Relaxed structures from a DFT study of interstitial O near the interface of amorphous Al2O3 on amorphous In3GaZn2O8

They can include metastable forms and reference structures, such as a clean host or a free molecule. Learned potentials proposed many of the starting structures, and made any amorphous part.

A periodic cell (Al52Ga10In30O159Zn20, charge -2), relaxed in HSE06:
271
Lattice="11 0 0 0 11 0 0 0 26.1985" pbc="T T T"
O 7.548 9.456 0.246
O 0.341 10.061 0.206
In 8.247 3.512 0.398
O 5.542 7.183 0.612
In 2.578 3.75 0.657
Zn 6.929 0.226 0.776
Zn 3.583 0.348 0.755
O 9.254 5.156 1.015
Ga 5.745 5.293 1.042
O 5.98 3.172 1.133
In 3.47 7.46 1.09
O 1.32 7.706 1.124
In 9.394 9.083 1.097
O 3.873 5.218 1.405
In 0.117 5.995 1.431
Zn 0.065 2.386 1.641
O 9.188 2.244 1.704
O 3.265 9.679 1.726
O 3.284 2.037 1.896
Zn 1.326 9.699 1.982
O 1.052 3.963 2.283
O 5.883 0.108 2.405
O 9.526 7.464 2.388
O 0.878 0.772 2.631
O 8.899 10.48 2.609
O 6.558 5.664 2.726
Zn 8.498 5.723 2.729
In 5.348 2.095 2.778
O 3.96 7.257 3.131
Zn 4.146 5.169 3.422
Ga 2.368 1.56 3.492
Zn 8.894 2.684 3.543
In 4.306 9.486 3.53
Ga 10.347 0.036 3.601
O 0.626 6.494 3.597
O 0.274 9.399 3.68
O 7.164 1.95 3.941
O 9.466 4.475 4.013
Ga 10.239 7.691 4.141
O 3.667 0.449 4.237
O 4.748 3.498 4.159
O 6.159 8.96 4.204
In 7.297 10.712 4.178
Zn 2.372 7.116 4.311
In 0.671 4.464 4.352
O 10.022 1.471 4.647
In 6.46 6.914 4.55
O 2.703 5.276 4.843
O 1.787 2.603 4.895
O 8.549 7.142 4.93
O 3.002 8.78 5.126
Zn 1.198 9.374 5.486
In 6.321 2.888 5.618
O 6.852 4.982 5.642
O 8.872 10.18 5.597
O 10.846 7.995 5.94
Zn 4.391 0.542 6.038
O 6.433 0.541 6.043
In 8.957 4.96 6.04
O 5.21 6.94 6.221
In 3.117 3.924 6.272
O 0.097 4.91 6.313
In 9.134 1.046 6.544
Zn 1.153 1.623 6.524
O 4.526 2.42 6.629
O 8.09 2.959 6.801
O 1.108 10.71 6.834
In 8.919 8.421 6.871
In 4.009 8.335 7.038
Zn 5.891 5.479 7.297
O 10.575 2.139 7.44
Zn 0.26 6.524 7.41
O 9.103 6.381 7.578
O 4.386 10.332 7.577
O 1.997 8.009 7.659
O 2.12 2.842 7.782
O 7.195 8.805 7.969
O 4.158 4.747 8.054
In 6.471 10.802 8.08
Ga 0.953 9.524 8.219
O 8.394 0.607 8.507
In 3.997 2.514 8.723
O 10.21 9.098 8.7
In 7.793 2.793 8.92
O 6.77 4.816 8.947
O 5.96 1.757 9.005
In 0.317 3.046 9.083
O 4.492 7.998 9.154
Zn 8.593 5.604 9.26
O 0.437 6.615 9.401
Zn 2.291 7.436 9.531
O 9.428 3.885 9.805
O 3.303 0.959 9.879
In 6.609 8.151 9.874
O 1.806 9.623 9.862
In 3.952 10.01 9.853
In 4.764 5.282 10.007
Ga 10.267 7.919 10.249
O 6.064 10.159 10.226
O 10.904 1.33 10.307
In 9.243 0.142 10.37
O 1.635 3.878 10.413
O 8.483 7.188 10.405
Zn 1.576 0.493 10.629
O 4.458 3.335 10.717
Zn 5.924 1.744 10.982
O 7.974 1.798 10.984
O 3.111 6.439 10.96
O 5.955 6.513 11.17
O 9.772 9.489 11.471
Ga 2.83 3.063 11.627
In 1.202 5.56 11.635
O 0.035 7.296 11.857
In 9.269 3.121 11.979
O 3.696 9.501 12.03
Zn 7.842 6.426 12.173
O 2.083 1.506 12.261
In 4.461 7.47 12.318
O 5.297 1.208 12.677
O 10.789 4.354 12.682
O 7.883 4.562 12.696
Zn 5.497 10.322 12.713
O 2.725 4.434 12.821
O 6.227 8.555 12.769
Ga 10.117 8.491 13.071
O 10.04 1.523 13.283
Ga 0.859 1.446 13.596
O 8.675 7.454 13.617
In 2.443 9.358 13.688
O 3.415 7.503 14.053
Ga 5.851 1.921 14.246
O 5.519 3.788 14.223
O 0.635 8.373 14.169
Al 7.287 4.16 14.288
Al 0.094 4.27 14.397
Zn 3.719 4.511 14.387
O 7.647 2.409 14.493
O 1.402 10.96 14.513
In 7.263 8.707 14.572
O 9.341 9.896 14.747
O 6.319 10.595 14.667
O 0.978 2.816 14.789
O 1.219 5.5 14.909
In 9.128 1.038 15.172
O 9.592 4.42 15.344
O 7.255 5.549 15.445
Al 0.783 7.12 15.369
O 3.124 9.42 15.736
O 4.01 5.796 15.914
Al 3.711 7.675 15.906
O 5.653 7.684 15.921
O 5.207 1.585 15.991
Al 8.93 5.924 16.05
O 10.15 7.227 16.054
Al 9.74 8.996 16.241
Al 1.827 10.519 16.232
Al 6.13 0.097 16.328
O 2.976 3.53 16.286
Al 5.724 5.867 16.43
Al 1.218 2.599 16.567
Al 2.259 5.216 16.587
O 2.007 7.099 16.599
O 8.046 8.545 16.629
O 10.371 2.001 16.693
O 7.814 0.417 16.792
O 2.073 1.109 16.89
O 0.283 9.733 16.907
Al 4.486 2.899 16.983
O 0.607 4.247 17.139
Al 9.763 3.599 17.284
O 5.674 4.203 17.276
O 5.49 9.876 17.405
Al 6.504 8.289 17.478
O 8.867 5.186 17.672
O 8.006 2.903 17.788
O 3.998 7.769 17.918
O 6.61 6.429 17.966
Al 7.229 4.456 18.126
O 2.582 10.246 18.25
Al 7.908 1.257 18.33
O 2.524 5.274 18.389
Al 4.092 9.429 18.362
O 4.175 2.041 18.478
Al 2.53 1.116 18.722
Al 0.811 9.623 18.651
O 1.413 2.543 18.8
Al 2.664 6.968 18.787
Al 1.08 4.367 19.026
O 6.458 0.648 19.173
O 10.163 3.483 19.157
O 1.308 8.021 19.173
O 6.789 8.572 19.246
O 10.13 9.107 19.264
O 9.3 0.897 19.365
O 0.033 5.765 19.448
Al 10.855 1.866 19.514
O 0.752 0.203 19.557
Al 7.185 6.84 19.681
O 7.434 4.758 19.882
Al 9.406 5.049 19.863
Al 10.641 7.451 19.889
Al 5.053 1.581 19.974
O 8.896 6.824 20.013
O 4.511 9.419 20.15
Al 9.461 10.368 20.249
Al 6.357 10.033 20.279
O 3.32 0.911 20.421
O 3.388 6.812 20.459
O 1.816 4.308 20.867
O 5.903 6.438 20.872
O 5.871 2.873 20.979
O 7.949 10.232 21.06
Al 4.773 7.802 21.235
O 0.418 1.911 21.264
Al 6.109 4.681 21.305
Al 0.927 0.201 21.44
O 5.546 0.412 21.389
Al 3.77 10.518 21.479
O 9.79 4.665 21.585
Al 2.905 5.529 21.555
O 0.092 7.468 21.615
O 2.059 9.846 21.562
O 10.384 10.423 21.733
O 6.117 8.829 21.959
Al 1.34 3.119 22.064
O 4.317 4.62 22.191
Al 6.475 1.724 22.299
Al 1.66 8.16 22.358
Al 0.055 5.774 22.464
O 3.586 8.243 22.563
Al 7.513 9.598 22.639
O 8.137 2.314 22.684
O 1.835 6.305 22.735
O 7.145 4.871 22.83
O 2.727 2.442 23.006
Al 8.799 4.132 22.954
O 0.582 4.051 23.311
O 3.945 10.928 23.288
O 0.982 0.429 23.433
Al 10.414 10.003 23.42
Al 4.107 3.439 23.5
O 8.932 8.917 23.457
O 6.995 0.099 23.558
O 5.549 2.416 23.683
O 9.767 5.903 23.727
O 0.708 8.81 23.849
Al 2.614 0.88 23.863
O 4.962 6.426 24.13
Al 8.523 1.526 24.246
Al 6.514 5.764 24.239
Al 4.103 7.898 24.193
Al 5.38 10.803 24.325
Al 9.207 7.395 24.394
O 9.797 0.325 24.554
O 9.313 3.37 24.588
O 7.514 7.123 24.827
O 5.346 9.1 24.797
Al 0.052 3.822 24.954
Al 0.502 0.592 25.345
O 3.981 3.399 25.289
O 2.783 8.047 25.335
O 2.321 0.627 25.538
O 7.437 1.791 25.635
Al 5.654 2.584 25.582
O 6.582 4.625 25.593
Al 0.979 8.41 25.614
O 5.161 0.758 25.809
O 10.217 7.791 25.774
Al 6.508 8.215 25.807
O 0.406 2.304 25.858
O 1.005 4.911 25.968

A periodic cell (Al52Ga10In30O159Zn20, charge -2), relaxed in HSE06:
271
Lattice="11 0 0 0 11 0 0 0 26.1985" pbc="T T T"
O 7.545 9.455 0.245
O 0.349 10.056 0.213
In 8.245 3.519 0.4
O 5.539 7.18 0.61
In 2.576 3.756 0.652
Zn 6.938 0.226 0.788
Zn 3.584 0.351 0.767
O 9.254 5.163 1.025
Ga 5.743 5.29 1.043
O 5.973 3.177 1.129
In 3.474 7.462 1.1
O 1.321 7.698 1.137
In 9.387 9.078 1.103
O 3.869 5.223 1.4
In 0.117 5.991 1.458
Zn 0.065 2.418 1.644
O 9.19 2.262 1.71
O 3.259 9.679 1.733
O 3.272 2.054 1.89
Zn 1.323 9.689 1.993
O 1.044 3.997 2.299
O 5.87 0.127 2.4
O 9.51 7.474 2.409
O 0.874 0.79 2.612
O 8.885 10.498 2.587
O 6.554 5.665 2.72
Zn 8.491 5.733 2.738
In 5.338 2.11 2.778
O 3.954 7.256 3.144
Zn 4.119 5.173 3.419
Ga 2.352 1.585 3.488
Zn 8.884 2.713 3.546
In 4.286 9.501 3.545
Ga 10.344 0.057 3.56
O 0.6 6.52 3.635
O 0.256 9.416 3.685
O 7.157 1.975 3.932
O 9.459 4.496 4.036
O 3.647 0.47 4.227
O 4.731 3.509 4.152
Ga 10.205 7.716 4.17
O 6.149 8.969 4.166
In 7.277 10.727 4.166
Zn 2.357 7.132 4.318
In 0.652 4.487 4.385
In 6.428 6.927 4.536
O 10.011 1.473 4.622
O 2.686 5.292 4.845
O 1.768 2.621 4.894
O 8.515 7.156 4.949
O 2.975 8.797 5.127
Zn 1.168 9.38 5.508
In 6.314 2.919 5.611
O 6.824 5.014 5.633
O 8.814 10.177 5.604
Zn 4.37 0.587 6.026
O 6.398 0.55 6.009
O 10.781 8.044 5.975
In 8.932 4.996 6.063
O 5.226 7.021 6.243
In 3.109 3.954 6.286
O 0.08 4.946 6.355
In 9.125 1.067 6.502
Zn 1.163 1.63 6.526
O 4.529 2.459 6.634
O 8.094 2.983 6.768
O 1.082 10.727 6.843
In 8.835 8.437 6.894
In 3.972 8.374 7.057
Zn 5.873 5.527 7.294
O 10.575 2.119 7.438
Zn 0.23 6.578 7.44
O 9.09 6.419 7.609
O 1.932 8.059 7.644
O 4.361 10.375 7.554
O 2.123 2.853 7.775
O 4.117 4.826 8.013
In 6.448 10.79 8.039
O 7.186 8.809 8.12
Ga 0.916 9.568 8.246
O 8.371 0.606 8.419
In 4.01 2.522 8.73
O 10.156 9.244 8.802
In 7.783 2.793 8.9
O 6.748 4.777 8.893
O 5.962 1.743 8.981
In 0.31 3.094 9.04
O 4.377 8.104 9.181
Zn 8.487 5.632 9.275
O 0.438 6.742 9.45
Zn 2.314 7.519 9.529
O 9.414 3.903 9.759
O 3.25 0.986 9.859
O 1.753 9.673 9.894
In 3.915 10.065 9.86
In 4.698 5.284 9.974
In 6.631 8.229 10.114
In 9.358 0.04 10.176
O 6.027 10.281 10.237
O 10.878 1.409 10.341
Ga 10.246 7.943 10.322
O 1.626 3.901 10.381
O 8.487 7.201 10.439
Zn 1.547 0.542 10.653
O 4.405 3.363 10.663
Zn 6.086 1.374 10.919
O 8.064 1.657 10.903
O 3.011 6.485 10.988
O 5.838 6.523 11.062
O 9.894 9.497 11.519
Ga 2.827 3.082 11.602
In 1.181 5.559 11.612
In 9.375 2.959 11.884
O 10.693 7.03 11.968
O 3.695 9.541 12.05
Zn 8.773 6.236 12.241
O 2.103 1.525 12.274
In 4.45 7.48 12.257
O 10.87 4.225 12.621
O 8.079 4.505 12.619
O 6.251 8.602 12.599
O 5.367 1.244 12.677
O 2.746 4.442 12.816
Zn 5.454 10.347 12.822
Ga 10.072 8.689 13.223
O 10.08 1.453 13.296
Ga 0.895 1.432 13.618
O 8.725 7.496 13.732
In 2.483 9.355 13.707
O 3.497 7.496 14.05
O 0.701 8.313 14.077
Ga 5.886 2.09 14.19
O 5.674 3.931 14.171
Zn 3.883 4.686 14.241
Al 0.092 4.241 14.347
Al 7.548 4.211 14.273
O 7.697 2.416 14.496
In 7.129 8.523 14.525
O 1.427 10.939 14.529
O 9.462 9.895 14.739
O 6.3 10.427 14.668
O 0.948 2.795 14.816
O 1.203 5.465 14.906
O 9.501 4.501 15.109
In 9.153 1.033 15.167
Al 0.799 7.1 15.332
O 7.285 5.616 15.424
O 3.139 9.403 15.752
O 5.229 1.592 15.906
O 4.032 5.761 15.899
Al 3.719 7.654 15.913
O 5.65 7.658 15.925
Al 8.961 5.945 16.023
O 10.199 7.23 16.078
Al 1.834 10.498 16.249
Al 6.125 0.074 16.267
O 2.95 3.497 16.341
Al 9.739 8.981 16.254
Al 5.755 5.827 16.405
Al 1.222 2.596 16.583
Al 2.273 5.188 16.554
O 2.033 7.078 16.552
O 8.051 8.529 16.603
O 10.348 1.994 16.712
O 7.806 0.404 16.758
O 2.053 1.089 16.909
O 0.29 9.716 16.92
Al 4.487 2.87 16.957
O 0.552 4.226 17.151
O 5.697 4.169 17.249
Al 9.76 3.536 17.406
O 5.501 9.87 17.393
Al 6.525 8.282 17.472
O 8.877 5.129 17.608
O 8.007 2.866 17.842
O 4.005 7.752 17.916
O 6.624 6.404 17.959
Al 7.238 4.435 18.12
Al 7.911 1.204 18.322
O 2.591 10.225 18.256
O 2.51 5.268 18.368
Al 4.109 9.416 18.355
O 4.202 1.993 18.451
Al 2.538 1.101 18.722
Al 0.821 9.601 18.66
O 1.412 2.53 18.814
Al 2.68 6.95 18.792
Al 1.089 4.357 19.029
O 6.473 0.606 19.183
O 10.153 3.452 19.222
O 1.314 7.991 19.165
O 6.8 8.553 19.241
O 10.142 9.083 19.275
O 9.312 0.857 19.357
Al 10.866 1.833 19.542
O 0.025 5.734 19.464
O 0.766 0.181 19.574
Al 7.189 6.818 19.674
O 7.451 4.747 19.879
Al 9.407 5.03 19.918
Al 10.651 7.426 19.892
Al 5.07 1.554 19.964
O 8.901 6.804 20.014
O 4.521 9.4 20.149
Al 6.367 10.008 20.286
Al 9.469 10.339 20.261
O 3.336 0.899 20.416
O 3.397 6.791 20.46
O 1.826 4.294 20.87
O 5.908 6.419 20.867
O 5.881 2.856 20.971
O 7.958 10.209 21.07
Al 4.779 7.785 21.24
O 0.426 1.891 21.284
Al 6.111 4.664 21.307
O 5.554 0.394 21.395
Al 0.933 0.18 21.458
Al 3.78 10.507 21.479
O 9.792 4.654 21.623
Al 2.912 5.516 21.563
O 0.103 7.447 21.619
O 2.069 9.83 21.567
O 10.39 10.403 21.744
O 6.126 8.809 21.961
Al 1.349 3.107 22.071
O 4.326 4.603 22.19
Al 6.478 1.709 22.299
Al 1.666 8.146 22.368
Al 0.066 5.763 22.494
O 3.592 8.227 22.565
Al 7.517 9.582 22.65
O 8.139 2.299 22.693
O 1.847 6.292 22.746
O 7.147 4.859 22.832
O 2.734 2.425 23.007
Al 8.79 4.104 22.971
O 0.598 4.042 23.321
O 3.949 10.916 23.29
O 0.987 0.408 23.443
Al 10.421 9.993 23.435
Al 4.112 3.425 23.501
O 8.938 8.907 23.469
O 7.001 0.086 23.567
O 5.554 2.403 23.683
O 9.788 5.899 23.759
Al 2.619 0.866 23.87
O 0.711 8.791 23.856
O 4.963 6.415 24.124
Al 6.517 5.76 24.239
Al 4.103 7.887 24.199
Al 8.518 1.505 24.256
Al 5.382 10.796 24.332
Al 9.213 7.389 24.411
O 9.802 0.317 24.565
O 9.314 3.361 24.596
O 7.515 7.12 24.827
O 5.347 9.091 24.795
Al 0.052 3.824 24.961
O 3.985 3.396 25.287
O 2.785 8.041 25.343
Al 0.507 0.59 25.36
O 2.325 0.626 25.545
O 7.437 1.786 25.645
Al 5.653 2.574 25.586
O 6.59 4.626 25.593
Al 0.982 8.402 25.626
O 5.159 0.753 25.81
O 10.216 7.793 25.791
Al 6.509 8.211 25.809
O 0.41 2.306 25.863
O 1.002 4.913 25.976

A periodic cell (Al52Ga10In30O159Zn20, charge +2, net moment 2 μB), relaxed in HSE06:
271
Lattice="11 0 0 0 11 0 0 0 26.1985" pbc="T T T"
O 7.529 9.455 0.248
O 0.318 10.049 0.21
In 8.25 3.514 0.38
O 5.533 7.168 0.636
In 2.564 3.735 0.653
Zn 6.919 0.225 0.758
Zn 3.596 0.315 0.757
O 9.226 5.16 1.035
Ga 5.727 5.277 1.04
In 9.389 9.109 1.036
O 5.98 3.189 1.149
In 3.466 7.45 1.096
O 1.319 7.709 1.153
O 3.852 5.21 1.42
In 0.07 6.033 1.377
Zn 0.062 2.391 1.611
O 9.19 2.247 1.699
O 3.259 9.662 1.754
O 3.302 2.007 1.925
Zn 1.319 9.703 1.947
O 1.071 3.921 2.299
O 5.862 0.118 2.409
O 9.446 7.506 2.371
O 8.867 10.512 2.546
O 0.861 0.77 2.601
Zn 8.445 5.748 2.706
In 5.339 2.115 2.76
O 6.508 5.64 2.759
O 3.91 7.248 3.175
Zn 4.065 5.148 3.402
Ga 10.316 0.068 3.517
Ga 2.351 1.514 3.471
Zn 8.871 2.708 3.508
O 0.541 6.479 3.603
O 0.244 9.423 3.641
In 4.214 9.427 3.584
O 7.151 1.96 3.939
O 9.435 4.486 4.008
In 7.242 10.657 4.034
Ga 10.19 7.739 4.063
O 4.675 3.484 4.201
O 6.077 8.944 4.249
O 3.564 0.351 4.305
In 0.623 4.421 4.306
Zn 2.28 7.087 4.27
In 6.35 6.89 4.527
O 10.031 1.474 4.64
O 2.62 5.25 4.843
O 1.76 2.534 4.903
O 8.493 7.109 4.93
O 2.871 8.694 5.233
Zn 1.118 9.475 5.422
O 8.829 10.108 5.437
In 6.305 2.926 5.574
O 6.818 4.997 5.658
O 10.793 8.066 5.871
Zn 4.432 0.479 6.021
O 6.507 0.539 6.038
In 8.921 5.03 5.99
In 3.14 3.802 6.137
O 5.135 6.913 6.247
In 8.897 0.997 6.327
O 0.068 4.784 6.334
Zn 1.133 1.54 6.485
O 4.55 2.35 6.622
O 8.146 2.988 6.702
In 8.816 8.389 6.711
O 0.991 10.662 6.909
Zn 0.34 6.556 7.043
In 3.84 8.225 7.073
Zn 5.848 5.471 7.305
O 10.481 2.102 7.425
O 9.313 6.459 7.567
O 4.37 10.249 7.562
O 2.088 2.781 7.731
O 1.702 7.773 7.884
O 7.177 8.781 7.888
O 4.139 4.665 8.027
In 6.45 10.781 8.051
O 8.392 0.601 8.324
Ga 0.831 9.461 8.273
In 4.027 2.507 8.683
In 7.788 2.826 8.776
O 6.865 4.837 8.869
O 10.114 9.186 8.93
O 5.994 1.733 8.978
In 0.456 3.189 9.05
O 4.385 7.92 9.122
Zn 8.638 5.677 9.168
O 9.509 3.94 9.627
In 6.518 8.051 9.697
O 1.824 9.643 9.837
In 3.957 10.009 9.791
O 3.374 0.979 9.883
Zn 2.079 7.572 9.862
O 0.015 1.331 9.966
In 4.506 5.325 9.961
In 9.375 0.125 10.068
O 6.079 10.049 10.199
O 1.816 3.956 10.396
O 8.392 7.204 10.427
Ga 10.024 8.12 10.546
Zn 1.621 0.528 10.57
O 4.541 3.35 10.688
O 0.377 6.918 10.666
O 8.071 1.755 10.795
Zn 5.974 1.86 10.958
O 5.852 6.495 11.045
O 3.08 6.444 11.077
Ga 2.948 2.993 11.614
O 9.857 9.707 11.553
In 9.165 3.207 11.672
In 1.332 5.427 11.905
Zn 7.551 6.239 11.987
O 3.821 9.487 11.951
O 2.107 1.475 12.207
In 4.507 7.473 12.326
Zn 5.729 10.267 12.348
O 10.872 3.76 12.493
O 5.528 1.12 12.622
O 7.851 4.488 12.608
O 6.318 8.5 12.832
O 2.878 4.262 12.92
O 9.525 7.702 13.011
Ga 10.336 9.8 13.383
O 10.361 0.708 13.501
O 8.44 7.235 13.548
Ga 1.053 1.457 13.677
In 2.732 9.494 13.736
O 0.653 5.787 13.882
O 0.759 8.669 13.855
O 3.467 7.52 14.027
Al 10.929 4.221 14.189
Ga 6.045 1.727 14.281
O 5.726 3.616 14.264
Al 7.509 4.083 14.325
O 7.864 2.284 14.399
Zn 3.954 4.327 14.449
O 1.804 0.087 14.615
In 7.101 8.726 14.73
O 0.904 2.886 14.787
O 6.371 10.667 14.784
Al 0.712 7.195 14.89
O 9.243 9.815 14.897
O 9.399 4.46 15.011
In 9.188 1.012 15.361
O 7.238 5.58 15.386
O 10.157 7.229 15.804
O 3.16 9.318 15.823
O 4.071 5.729 15.922
Al 3.66 7.571 15.89
Al 8.931 5.918 15.96
O 5.643 7.661 15.983
O 5.292 1.573 16.062
O 1.905 6.824 16.113
O 3.009 3.508 16.3
Al 1.951 10.509 16.339
Al 5.773 5.832 16.444
Al 9.754 8.896 16.368
Al 6.167 0.096 16.488
Al 1.227 2.64 16.578
O 10.395 2.058 16.745
Al 2.359 5.179 16.703
O 8.063 8.425 16.688
O 7.879 0.366 16.916
O 0.307 9.71 16.889
O 2.039 1.139 16.959
Al 4.538 2.866 17.026
O 0.625 4.319 17.023
O 5.721 4.176 17.293
Al 9.783 3.583 17.445
O 8.889 5.156 17.546
O 5.506 9.797 17.455
Al 6.526 8.226 17.558
O 8.044 2.89 17.858
O 3.836 7.698 17.89
O 6.624 6.388 18.007
Al 7.262 4.459 18.153
O 2.588 10.239 18.224
Al 7.916 1.257 18.436
Al 4.068 9.358 18.359
O 4.162 2.053 18.52
O 2.513 5.306 18.453
Al 0.82 9.63 18.662
Al 2.514 1.139 18.771
O 1.41 2.603 18.823
Al 2.68 6.951 18.989
Al 1.094 4.388 19.133
O 6.43 0.627 19.167
O 10.194 3.511 19.222
O 1.305 8.009 19.156
O 10.134 9.111 19.248
O 6.796 8.524 19.3
O 9.326 0.911 19.431
O 0.025 5.77 19.466
O 0.791 0.223 19.553
Al 10.879 1.869 19.571
Al 7.2 6.801 19.746
O 7.496 4.763 19.904
Al 10.649 7.456 19.923
Al 5.04 1.562 20.008
Al 9.423 5.06 19.99
O 8.914 6.828 20.06
O 4.5 9.366 20.152
Al 6.343 9.997 20.313
Al 9.459 10.354 20.274
O 3.315 0.885 20.445
O 3.403 6.786 20.578
O 1.819 4.33 20.929
O 5.905 6.399 20.91
O 5.888 2.854 20.991
O 7.946 10.222 21.07
O 0.439 1.905 21.294
Al 4.803 7.781 21.312
O 5.548 0.384 21.398
Al 6.105 4.649 21.356
Al 0.942 0.191 21.471
Al 3.764 10.476 21.5
O 0.135 7.439 21.633
O 2.05 9.819 21.558
O 9.826 4.643 21.656
Al 2.92 5.512 21.685
O 10.399 10.4 21.736
O 6.133 8.817 21.981
Al 1.354 3.106 22.11
O 4.334 4.585 22.246
Al 6.485 1.698 22.317
Al 1.673 8.161 22.403
Al 0.088 5.765 22.543
O 3.597 8.281 22.594
O 8.143 2.302 22.704
Al 7.529 9.588 22.661
O 1.857 6.318 22.834
O 7.157 4.857 22.853
O 2.733 2.414 23.032
Al 8.799 4.106 22.996
O 3.952 10.914 23.3
O 0.986 0.412 23.44
O 0.623 4.056 23.352
Al 10.419 9.993 23.431
Al 4.113 3.395 23.536
O 8.944 8.9 23.475
O 7.009 0.091 23.574
O 5.555 2.382 23.704
O 9.781 5.884 23.776
Al 2.62 0.851 23.884
O 0.71 8.807 23.869
O 4.97 6.446 24.116
Al 6.513 5.763 24.248
Al 4.103 7.911 24.221
Al 8.511 1.491 24.257
Al 5.384 10.801 24.339
Al 9.207 7.377 24.416
O 9.801 0.31 24.568
O 9.324 3.352 24.614
O 5.342 9.102 24.825
O 7.516 7.113 24.852
Al 0.055 3.818 24.973
Al 0.503 0.583 25.348
O 3.983 3.377 25.319
O 2.78 8.043 25.36
O 2.318 0.583 25.557
Al 5.661 2.575 25.596
O 6.568 4.615 25.596
Al 0.986 8.398 25.621
O 7.435 1.785 25.653
O 5.166 0.751 25.831
O 10.234 7.75 25.798
Al 6.498 8.202 25.821
O 0.441 2.3 25.859
O 0.99 4.91 25.999
